Simulation summary

According to r²SCAN, tetragonal U2OsC2 [I4/mmm] (+2.4% (001) biaxial strain) (remark: doubtful) has an average volume per atom of 15.5 Å^3/atom.